DFT results

compound; space group; method; result
GdYH₃; Fd3̄m, #227; PET-OMat, harmonic (on a structure that the potential relaxed and DFT didn't); "minimum optical mode frequency at Γ from a machine-learning force field (MLFF, imaginary modes negative) 91 1/cm; ML-potential frequency of the top Gamma-point phonon excluding the LO shift 1110 1/cm; lowest phonon frequency at cell-doubling wavevectors from a machine-learning potential (negative if imaginary) 64 1/cm; largest imaginary phonon frequency from a machine-learning potential (given as negative, 0 if none) 0 1/cm; maximum phonon frequency (machine-learning potential) 1118 1/cm; ⟨ωph⟩ (ML potential) 659 1/cm"
CoBrCl; Pmm2, #25; PBE; "largest atomic magnetic moment 2.25 μB; spontaneous magnetization 0.00 T; E(lowest non-FM order) − E(FM) -58 meV per magnetic atom"
Ca₃Mn₂FeGe₃; Pmmn, #59; r2SCAN; calculated Eg 0.00 eV
Gd₄O₅Se; P3̄m1, #164; PBE; "largest atomic magnetic moment 6.79 μB; spontaneous magnetization 0.00 T; E(lowest non-FM order) − E(FM) -8 meV per magnetic atom"